[RPBE//rev-vdW-DF2] CH₂CCH₂_ad → CH₂CCH_ad + H_ad on RhSi(011) (MnP-type, Si-terminated, axes b < a < c) (remark: not checked against measurements): reaction energy with each species adsorbed separately = 0.46 eV
[PBEsol ΔSCF on r2SCAN+rVV10 geometries] hydroxylated monoclinic HfO2(-111), with 2.3 terminal OH and 2.3 bridging OH per nm², C atom (bonded to 3 H and N; one of 4 alike) of intact adsorbed SiMe2(NMe2)2, coverage 0.76 per nm² (remark: its lab check passed, but had no case like this): C 1s BE (vs. E_vac of the adsorbate-free surface, one-point calibration to experiment) = 290.48 eV
[r2SCAN+rVV10//rev-vdW-DF2] CH₂CCO adsorbate on Rh(111) (remark: the same calculation in rev-vdW-DF2 missed its lab check; the slab's lower magnetic state isn't used): adsorption energy E_ads (negative = bound) = -3.44 eV, E_form (ref. CH₄(g), H₂O(g), H₂(g)) = 3.86 eV
[DFT (r2SCAN)] O replacing N in the TiN(111)/m-HfO₂(001)/TiN(111) MIM stack, 6-fold Ti-coordinated site in the electrode, 3.5 Å from interface 1, 6.3×10¹³ cm⁻² (remark: one site in one model): d_min of the O atom (bond to Ti) = 2.18 Å, QTAIM atomic charge of O = -1.45 e
[PBEsol on rescaled r2SCAN geometries] tungsten carbide (space group P-6m2), free-standing (0001) slab, 2.98 nm thick,, 21-atomic-layer slab with two W-terminated surfaces (remark: not checked against measurements): per-atom excess energy E_exc vs. bulk (0 K, extra atoms vs. W metal) = 0.157 eV atom⁻¹, surface energy per nominal area at 0 K (excess atoms referenced to W metal) = 3.63 J m⁻²
[rev-vdW-DF2] CH adsorbate on Cu(111) (remark: this method missed its lab check): formation energy referenced to gas-phase CH₄ and H₂ = 2.43 eV
[DFT (r2SCAN)] Pt (space group Fm-3m), in shear on (001) along [100], other stresses relaxed (remark: a lower, probably false magnetic state was set aside; so low a stress is rough, and there may be a later peak; sensitive to the electronic smearing): shear stress (true) at 5.2% applied shear strain = 1.43 GPa, shear stress (true) at 7% applied shear strain = 1.25 GPa, shear stress (true) at 10.5% applied shear strain = -0.71 GPa
[r2SCAN+rVV10] barium-doped ZrO₂, antipolar orthorhombic phase (Pbca), 3.12% of cation sites doped, 1.56% of oxygen sites vacant as compensation, in-plane lattice fixed to the polar phase's (001) plane at +2% biaxial strain, most stable orientation of this phase, one Zr₃₁BaO₆₃ special quasirandom structure (remark: not checked against measurements): ΔE relative to the polar Pca2_1 film = -26.8 meV per formula unit
[DFT-PBEsol] amorphous SiO₂ slab bearing 4.1 OH per square nanometer of surface, band of the antisymmetric deformation of SiH3 bonded to O (2 modes per cell) at the reacting site after the step O-H* + SiH3(NiPr2) → O-SiH3* + HNiPr2, in-plane cell area of 1.5 nm² (remark: not checked against measurements; one small patch, and a learned potential made the glass; the product may have lower forms): infrared band strength per cell for out-of-plane polarisation = 55 km/mol
[r2SCAN+rVV10] HNMe2 adsorbed on bare Ru(0001), coverage 0.99 per nm², intact: sum of the net atomic Bader charges over the adsorbate = 0.10 e, ΔΦ = -1.09 eV
[r2SCAN-D4//ωB97X-D3(BJ)] the gas-phase dissociative electron attachment e⁻ + C2H5Br → C2H5 + Br⁻, parent molecule: bromoethane (remark: not checked against measurements): thermochemical threshold at 0 K = -0.51 eV
[DFT (r2SCAN)] tantalum nitride (space group P-6m2), WC structure, (0001) biaxial tension, equal in-plane strains, zero out-of-plane normal stress (remark: past the first instability in r2SCAN): Ta-N bond length (most elongated bond) under a biaxial strain of 16% = 2.409 Å, Ta-N bond length (most elongated bond) under a biaxial strain of 18% = 2.435 Å, Ta-N bond length (most elongated bond) under a biaxial strain of 20% = 2.460 Å, Ta-N bond length (most elongated bond) under a biaxial strain of 22% = 2.486 Å, Ta-N bond length (most elongated bond) under a biaxial strain of 24% = 2.512 Å, Ta-N bond length (most elongated bond) under a biaxial strain of 26% = 2.538 Å
[DFT (r2SCAN)] single La atom inserted into an amorphous SiCN:H network with 39 at.% H, charge +1 e, most stable site in each amorphous cell, cell-averaged (remark: this method missed its lab check; the glass is a bond-switching model): shortest La–X distance (X = any atom) = 2.25 Å
[DFT (r2SCAN)] B2 ScCu (space group Pm-3m) (remark: not checked against measurements): squared intraband plasma frequency in energy units, ħ²ω_p² = 30.7 eV²
[DD-PBE0] amorphous Ga-Zn oxide (Ga:Zn = 2:1) (remark: a learned potential made the glass): ε_∞ = 3.19
[PBEsol on rescaled r2SCAN geometries (VASP)] gallium arsenide (space group F-43m), Cd substituting for Ga at the (111) coherent twin boundary, rotation twin, charge state -1, relative to the same bulk site on the lower-energy side of the polar boundary (remark: not checked against measurements; uncertain by about 0.005 eV from the potential step across the fault): relative energy of the site in a hexagonally stacked layer 1.2 Å from the fault centre towards the anion-terminated face = -0.018 eV, segregation energy in a cubic-stacked layer 2.0 Å from the fault centre towards the cation face = 0.001 eV
[detailed balance with unit sticking on r2SCAN+rVV10//rev-vdW-DF2] Si-terminated hexagonal MoSi₂(10-11) with adsorbed CH₃CCH (remark: the same calculation in rev-vdW-DF2 missed its lab check on binding energies): base-10 logarithm of the desorption rate constant in s⁻¹ at 200 °C = -11.4, base-10 logarithm of the desorption rate constant in s⁻¹ at 300 °C = -6.3, base-10 logarithm of the desorption rate constant in s⁻¹ at 400 °C = -2.7
[ωB97M(2)//PBE0-D3(BJ)] gas-phase reaction Al(N(CH3)2)2(EtCp) → Al(cyclo[C(CH2CH2)CHCHCHCH])(N(CH3)2) + HN(CH3)2 (remark: not checked against measurements): enthalpy change for the reaction at 298 K = 137.5 kJ mol⁻¹
[rev-vdW-DF2] atomic F adlayer on Al-terminated Al₃Ti(110), in-plane cell area 1.4 nm² (remark: not checked against measurements; the surface itself rearranges): average formation energy per adsorbate at a coverage of 12.9 nm⁻², relative to gas-phase F₂ = -4.45 eV, average formation energy per adsorbate at a coverage of 17.1 nm⁻², relative to gas-phase F₂ = -4.39 eV
[HISS] O interstitial in low-density amorphous InGaZnO₄ (5.53 g/cm³), at a site where it rests at charge 0 as a peroxide ion, with O bonded to Zn at 1.89 Å, In at 2.10 Å, and O bonded to Ga at 1.88 Å, Zn at 2.13 Å, Fermi level at the conduction band minimum, against ½O2 (remark: a learned potential made the glass; not checked against measurements, and a related check on crystals missed; a single hole may be bound too weakly; one site in one model; includes a lasting rearrangement of the glass): E^f (q = -1) = 0.05 eV
[transition-state theory on optB88-vdW//r2SCAN+rVV10 (no better than guessing on published processes)] pristine W(110) compared to a-SiO₂ with a surface OH density of 4.1 per nm², initial uptake of bis(cyclopentadienyl)dimethylhafnium after the inhibitor butanal (100 Pa; a layer with a one-molecule gap in each cell wherever it stays), precursor supplied at 10 Pa (remark: r2SCAN+rVV10 missed its lab check on sticking probabilities; first steps on ideal surfaces, not a film's selectivity; one patch of a glass that a learned potential made; the slab has a lower form; this approach missed its lab check on selectivity; uptake on W(110) is rough): lg of the substrate-to-substrate uptake rate ratio, W(110) divided by SiO₂, T = 150 °C = -1.2, lg of the substrate-to-substrate uptake rate ratio, W(110) divided by SiO₂, T = 250 °C = -2.8
[hybrid DFT (HSE06)] 2H-tungsten disulfide, nickel replacing tungsten (Ni_W), each chemical potential set to the energy per atom of the pure element (remark: a hybrid suits this metal reservoir poorly; not checked against measurements): E_form at the VBM (q = 0) = 4.67 eV
[DFT (r2SCAN)] amorphous multicomponent oxide with In, Ga and Zn cations in a mole ratio of 4:2:3, O atom (neighbours Zn at 1.97 Å (which has 4 O), Zn at 1.99 Å (4 O), In at 2.16 Å (6 O), In at 2.24 Å (6 O); H at 2.16 Å; 2.16 Å from the defect) at interstitial H (charge 0; as H on metal; nearest metals Zn at 1.8 Å, Ga at 2.6 Å, Zn at 2.8 Å, In at 2.8 Å and In at 3.1 Å) (remark: a learned potential made the glass; the structure isn't a minimum in HSE06; this form is never the stable one in HSE06): A_iso(¹⁷O) = -70.0 MHz, oxygen-17 principal hyperfine parameter A of smallest magnitude = -44.0 MHz, principal ¹⁷O HFCC (middle in magnitude) = -44.0 MHz, principal ¹⁷O hyperfine coupling constant of largest magnitude = -122 MHz
[PBEsol on r2SCAN+rVV10 geometries] vacancy of oxygen at the 180-degree domain wall on (110) in polar orthorhombic (Pca21) Hf₀.₅Zr₀.₅O₂, with the tetragonal pattern reversed and the polar layers in register, cations ordered in planes that alternate along c, charge 0, defect at (0.25, 0.75, 0.25) of the non-polar parent's cell, 3-fold O site, one defect per 74 Å² of wall, wall moving with oxygen crossing the cation plane (remark: not checked against measurements; depends on the cell's width): barrier to the wall stepping through the defect in the more favourable direction = 0.226 eV, energy barrier for the DW to step through the point defect, hard direction of motion = 0.454 eV, overall energy barrier for the domain wall to pass the defect, easier direction = 0.543 eV, E_a for domain-wall motion past the defect (overall, hard direction) = 0.544 eV, activation energy for motion of an equal area of pristine domain wall = 0.256 eV
[HISS] N on O's site in amorphous In-Ga-Zn oxide (In:Ga:Zn = 5:1:6), mean over sites (remark: a learned potential made the glass; not checked against measurements, and a related check on crystals missed; a single hole may be bound too weakly): charge-state transition level (+/0) under the CBM = 1.02 eV, charge-state transition level (0/-) under the CBM = 0.79 eV, charge-state transition level (+/0) referenced to the VBM = 2.01 eV, charge-state transition level (0/-) referenced to the VBM = 2.24 eV
[HISS] N occupying the oxygen site in a-In₂O₃, in place of an O atom that had three In nearest neighbors at 2.09, 2.14 and 2.17 Å (remark: a learned potential made the glass; not checked against measurements, and a related check on crystals missed; a single hole may be bound too weakly; one site in one model): effective U of the defect = 0.28 eV
[hybrid DFT (HSE06)] interstitial H near the interface of SiO2 on Si0.75Ge0.25(001) strained to Si, 0.9 Å into the Si0.75Ge0.25 from interface 2, bonded to 2 Si at charge +1, bonded to 1 Si at charge -1 (remark: one site in one model; this method missed its lab check): isotropic HFCC (29Si) of the atom with the largest spin population, charge state 0 = -121.9 MHz
[r2SCAN on HSE06 geometries] diamond cubic Si (space group Fd-3m), Ge on Si's site next to Zn on Si's site, charge +1, spin 3/2, about C3v symmetry, nucleus: Si with 3 Si at 2.34 Å and 1 Zn at 2.44 Å, 2.44 Å from the atom with the most spin, mean of 3 alike (remark: the ground state is unsure; probably depends on the cell's size; sensitive to the k-mesh; the isotropic part lacks core polarization): isotropic hyperfine interaction with the ²⁹Si nucleus = -19.4 MHz, ²⁹Si dipolar hyperfine coupling T (A∥ = a_iso + 2T) = -7.99 MHz
[r2SCAN+rVV10//rev-vdW-DF2] CH₂C(C)CH₂ adsorbed on the Mo/N-terminated (001) surface of β-Mo₂N (remark: the same calculation in rev-vdW-DF2 missed its lab check): formation energy referenced to gas-phase CH₄ and H₂ = 3.01 eV
[r2SCAN+rVV10] w-AlN:Sc with Sc at 16.7% of cation sites, (0001) epitaxial film, biaxial strain of -1%, alloy modelled by one Al₄₀Sc₈N₄₈ SQS, spatially uniform P reversal passing through hexagonal BN-like layers: transition-state volume per cation = 19.29 Å³, axial ratio c/a at the transition state = 1.428, calculated E_g (at the transition state) = 2.4 eV
[RPBE] atomic Cl adsorbed on bare tetragonal W2N(001), of the β-Mo2N type, coverage of 0.68 nm⁻² (remark: the surface is metastable, as it has a lower form): shortest bond length between an Cl atom of the adsorbate and an W atom of the surface = 2.57 Å
[rev-vdW-DF2] surface reaction CH₃NH_ads → CH₃N_ads + H_ads on C54-type TiSi₂(131) terminated by both Si and Ti atoms (axis convention a < b < c) (remark: this method missed its lab check): E_TS − E_IS, with the adsorbed reactant as initial state = 1.02 eV